F at the hcp Ru Σ13 (314̄0)[0001] symmetric tilt boundary, 1 solute atom per 0.83 nm² by r2SCAN meta-GGA (remark: this method missed its lab check) → segregation energy at the most stable site, relative to a substitutional site in bulk Ru (negative = favorable segregation) -1.95 eV